Compound; Space group; System; Functional; Net spin moment of the cell [μB]; Largest spin moment on one atom [μB]
cubic SrTiO3; Pm-3m; neutral Ti-on-Sr antisite, 40-atom cell; PBE+U; 2; 1.798